First-principles data

With r2SCAN with independent particles and HSE06's gap, we obtain for Na5CuSb2 in Pmma a polarization anisotropy of the absorption onset of 1.18 eV, a high-frequency dielectric constant ε∞ in the independent-particle approximation of 9.02, a theoretical maximum solar cell efficiency for a film 30 nm thick of 8.7 % and an abs. coeff. (589 nm) of 9.36 per μm. With r2SCAN+rVV10 with independent particles and HSE06's gap, we obtain for In2Se2Te3 in #8 a polarization anisotropy of the absorption onset of 0.18 eV, a high-frequency dielectric constant ε∞ in the independent-particle approximation of 10.75, a theoretical maximum solar cell efficiency for a film 500 nm thick of 20.0 % and an abs. coeff. (589 nm) of 4.11 per μm. Calculations on scandium orthoniobate in #119 (gap: HSE06, wavelength: 193, thickness: 500) with r2SCAN with independent particles and HSE06's gap yield a polarization anisotropy of the absorption onset of 1.07 eV, an abs. coeff. (193 nm) of 75.18 per μm, a theoretical maximum solar cell efficiency for a film 500 nm thick of 0.2 %, a high-frequency dielectric constant ε∞ in the independent-particle approximation of 4.45 and a Vd of 23.3. Calculations on GaGeSe in #164 with r2SCAN+D4 with independent particles and HSE06's gap yield a polarization anisotropy of the absorption onset of 1.06 eV, a theoretical maximum solar cell efficiency for a film 500 nm thick of 18.9 %, a high-frequency dielectric constant ε∞ in the independent-particle approximation of 9.29 and an abs. coeff. (589 nm) of 2.99 per μm. Calculations on AlGa2LiMg6Te9 in #21 with r2SCAN+rVV10 with independent particles and HSE06's gap yield a polarization anisotropy of the absorption onset of 0.92 eV, a high-frequency dielectric constant ε∞ in the independent-particle approximation of 7.36, a theoretical maximum solar cell efficiency for a film 500 nm thick of 25.1 % and an abs. coeff. (589 nm) of 4.01 per μm. Calculations on AsHgMoPSe2 in #156 (gap: HSE06, wavelength: 954, thickness: 500) with r2SCAN+rVV10 with independent particles and HSE06's gap yield a polarization anisotropy of the absorption onset of 0.29 eV, an abs. coeff. (954 nm) of 1.89 per μm, a theoretical maximum solar cell efficiency for a film 500 nm thick of 31.2 % and a high-frequency dielectric constant ε∞ in the independent-particle approximation of 15.00. Calculations on CsHgScSe3 in #63 (gap: HSE06, wavelength: 589, thickness: 500) with r2SCAN with independent particles and HSE06's gap yield a polarization anisotropy of the absorption onset of 0.41 eV, an abs. coeff. (589 nm) of 0.00 per μm, a theoretical maximum solar cell efficiency for a film 500 nm thick of 13.5 % and a high-frequency dielectric constant ε∞ in the independent-particle approximation of 6.43. Calculations on RhSiTe in #14 (gap: own, wavelength: 2000, thickness: 500) with r2SCAN with independent particles and HSEsol's gap yield a polarization anisotropy of the absorption onset of 0.06 eV, an abs. coeff. (2000 nm) of 0.00 per μm, a theoretical maximum solar cell efficiency for a film 500 nm thick of 23.5 % and a high-frequency dielectric constant ε∞ in the independent-particle approximation of 17.75. Calculations on AgCuF5 in #15 (gap: HSE06, wavelength: 193, thickness: 500) with r2SCAN with independent particles and HSE06's gap yield a polarization anisotropy of the absorption onset of 0.13 eV, an abs. coeff. (193 nm) of 26.67 per μm, a theoretical maximum solar cell efficiency for a film 500 nm thick of 17.2 % and a high-frequency dielectric constant ε∞ in the independent-particle approximation of 5.35. Calculations on AgCa2O3 in #15 with r2SCAN with independent particles and HSE06's gap yield a polarization anisotropy of the absorption onset of 0.29 eV, a high-frequency dielectric constant ε∞ in the independent-particle approximation of 6.21, a theoretical maximum solar cell efficiency for a film 30 nm thick of 13.6 % and an abs. coeff. (589 nm) of 16.26 per μm. Calculations on O8Ti3Zn2 in #2 (gap: G0W0, wavelength: 589, thickness: 500) with r2SCAN with independent particles and G0W0's gap yield a polarization anisotropy of the absorption onset of 0.05 eV, an abs. coeff. (589 nm) of 0.00 per μm, a theoretical maximum solar cell efficiency for a film 500 nm thick of 0.0 %, a high-frequency dielectric constant ε∞ in the independent-particle approximation of 4.65 and a Vd of 28.9. With r2SCAN with independent particles and HSE06's gap, we obtain for LaBiTc2O10 in Pc (gap: HSE06, wavelength: 589, thickness: 500) a polarization anisotropy of the absorption onset of 0.28 eV, an abs. coeff. (589 nm) of 0.00 per μm, a theoretical maximum solar cell efficiency for a film 500 nm thick of 2.2 %, a high-frequency dielectric constant ε∞ in the independent-particle approximation of 4.65 and a Vd of 15.0. Calculations on GaLiMo2O8W in #36 (gap: HSE06, wavelength: 633, thickness: 500) with r2SCAN with independent particles and HSE06's gap yield a polarization anisotropy of the absorption onset of 0.09 eV, an abs. coeff. (633 nm) of 0.00 per μm, a theoretical maximum solar cell efficiency for a film 500 nm thick of 10.2 % and a high-frequency dielectric constant ε∞ in the independent-particle approximation of 6.65. With r2SCAN with independent particles and G0W0's gap, we obtain for CaDy16HfS19Se8 in #8 (gap: G0W0, wavelength: 589, thickness: 500) a polarization anisotropy of the absorption onset of 1.13 eV, an abs. coeff. (589 nm) of 0.10 per μm, a theoretical maximum solar cell efficiency for a film 500 nm thick of 8.1 % and a high-frequency dielectric constant ε∞ in the independent-particle approximation of 5.37. With r2SCAN+U with independent particles and r2SCAN+U's gap, we obtain for tetratitanium heptaoxide in #1 (gap: own, wavelength: 589, thickness: 30) a polarization anisotropy of the absorption onset of 0.02 eV, an abs. coeff. (589 nm) of 4.36 per μm, a theoretical maximum solar cell efficiency for a film 30 nm thick of 7.3 % and a high-frequency dielectric constant ε∞ in the independent-particle approximation of 8.95. With r2SCAN+U with independent particles and r2SCAN+U's gap, we obtain for SmCuO3 in Pnma a polarization anisotropy of the absorption onset of 0.13 eV, a high-frequency dielectric constant ε∞ in the independent-particle approximation of 9.71, an abs. coeff. (589 nm) of 26.50 per μm and a theoretical maximum solar cell efficiency for a film 50 nm thick of 7.4 %. With r2SCAN with independent particles and HSE06's gap, we obtain for As4B2GeO13Si in #1 (gap: HSE06, wavelength: 589, thickness: 500) a polarization anisotropy of the absorption onset of 0.19 eV, an abs. coeff. (589 nm) of 0.00 per μm, a theoretical maximum solar cell efficiency for a film 500 nm thick of 0.0 %, a high-frequency dielectric constant ε∞ in the independent-particle approximation of 2.50 and a Vd of 40.1. Calculations on Ga2Te3 in Imm2 with r2SCAN+rVV10 with independent particles and HSE06's gap yield a polarization anisotropy of the absorption onset of 0.80 eV, a high-frequency dielectric constant ε∞ in the independent-particle approximation of 9.32, a theoretical maximum solar cell efficiency for a film 500 nm thick of 21.1 % and an abs. coeff. (589 nm) of 3.24 per μm. With r2SCAN with independent particles and HSE06's gap, we obtain for As5BrCl2Ga5H5I2 in #31 a polarization anisotropy of the absorption onset of 1.11 eV, a high-frequency dielectric constant ε∞ in the independent-particle approximation of 5.42, a theoretical maximum solar cell efficiency for a film 500 nm thick of 8.8 % and an abs. coeff. (589 nm) of 0.00 per μm. Calculations on MnNb2O6 in P42/mnm (gap: HSE06, wavelength: 193, thickness: 500) with r2SCAN+U with independent particles and HSE06's gap yield a polarization anisotropy of the absorption onset of 0.18 eV, an abs. coeff. (193 nm) of 94.77 per μm, a theoretical maximum solar cell efficiency for a film 500 nm thick of 9.3 % and a high-frequency dielectric constant ε∞ in the independent-particle approximation of 5.83. Calculations on FeMoO3 in #12 with r2SCAN+U with independent particles and r2SCAN+U's gap yield a polarization anisotropy of the absorption onset of 0.14 eV, an abs. coeff. (589 nm) of 13.69 per μm and a theoretical maximum solar cell efficiency for a film 30 nm thick of 10.0 %. With r2SCAN with independent particles and HSE06's gap, we obtain for GaI3InTl in #11 (gap: HSE06, wavelength: 589, thickness: 500) a polarization anisotropy of the absorption onset of 0.32 eV, an abs. coeff. (589 nm) of 0.00 per μm, a theoretical maximum solar cell efficiency for a film 500 nm thick of 15.7 % and a high-frequency dielectric constant ε∞ in the independent-particle approximation of 7.69. Calculations on Li2In4Se4S in P-3m1 with r2SCAN with independent particles and HSE06's gap yield a polarization anisotropy of the absorption onset of 1.00 eV, a high-frequency dielectric constant ε∞ in the independent-particle approximation of 6.94, a theoretical maximum solar cell efficiency for a film 500 nm thick of 16.2 % and an abs. coeff. (589 nm) of 3.83 per μm. With r2SCAN with independent particles and HSE06's gap, we obtain for Ge2HgO7Si2 in #2 (gap: HSE06, wavelength: 589, thickness: 500) a polarization anisotropy of the absorption onset of 0.74 eV, an abs. coeff. (589 nm) of 0.00 per μm, a theoretical maximum solar cell efficiency for a film 500 nm thick of 0.0 %, a high-frequency dielectric constant ε∞ in the independent-particle approximation of 3.06 and a Vd of 22.1.